DFT results

Q: What does r2SCAN meta-GGA give for D019 Mn3Ge (-2.25% [0001] uniaxial strain, lateral dimensions fixed) (remark: without LO-TO splitting)?
A: The highest phonon wavenumber at q = 0 (without LO–TO splitting) is 278 1/cm.

Task: estimate the DFT (PBEsol) result for tetragonal Au2 Hf1 in I4/mmm (remark: without LO-TO splitting).
Answer: highest phonon wavenumber at q = 0 (without LO–TO splitting) 149 1/cm

Task: estimate the EAM (force field) result for tetragonal Mg1 Zr3 in I4/mmm (+1.5% biaxial strain in (001), no Poisson relaxation) (remark: without LO-TO splitting).
Answer: highest phonon wavenumber at q = 0 (without LO–TO splitting) 284 1/cm

Task: estimate the HSE06 hybrid DFT result for hexagonal Co1 Rh1 Ta1 in P6_3/mmc (under biaxial strain of +3% in the (0001) plane) (remark: without LO-TO splitting).
Answer: highest phonon wavenumber at q = 0 (without LO–TO splitting) 275 1/cm